Formula & Case & Method & Remark & Result \\
\hline
wurtzite aluminium nitride & pair made of a substitutional lithium impurity at the aluminum site and a substitutional gallium impurity at the aluminum site, Q = +1, S = 3/2, point group ~Cs & HSE & - & summed spin population Σρ(Al) 0.00 electrons; summed spin population Σρ(Ga) 0.00 electrons; summed spin population Σρ(Li) 0.13 electrons; summed spin population Σρ(N) 2.88 electrons \\
diffusion of Mg along the fcc Rh Σ5 (210)[001] symmetric tilt GB & - & GGA-PBEsol & the same calculation in r2SCAN missed its lab check & excess energy of Mg on a substitutional site over the most favorable Mg configuration there 0.00 eV; excess energy of the Mg_Rh–V_Rh defect complex over the most favorable Mg state there 0.56 eV; energy difference between the Mg interstitial or interstitialcy and the most stable state of Mg there 1.16 eV \\
antipolar Pbca phase of ZrO$_2$ with Tm substituted on 12.5% of the cation sites and 3.12% of the O sites vacant for charge compensation & no applied stress, one SQS realization with cell contents Zr$_{28}$Tm$_4$O$_{62}$ & r2SCAN+rVV10 & not checked against measurements & shortest pseudocubic lattice parameter 5.087 angstrom; length of the middle pseudocubic axis 5.130 angstrom; longest pseudocubic lattice constant 5.255 angstrom \\
reaction Ti(N(CH3)2)2Cl2(g) + 6 SiH3Cl(g) → TiSi2(s) + 4 SiH2Cl2(g) + 2 CH3NCH2(g) + 6 H2(g) & - & rev-vdW-DF2 & this method missed its lab check, putting depositions too far uphill & ZPE-uncorrected reaction energy (electronic energies only) 2.27 eV; Gibbs reaction energy at 200 °C, all gases at 1 bar each -0.91 eV; Gibbs reaction energy at 300 °C, all gases at 1 bar each -1.47 eV; Gibbs reaction energy at 400 °C, all gases at 1 bar each -2.04 eV \\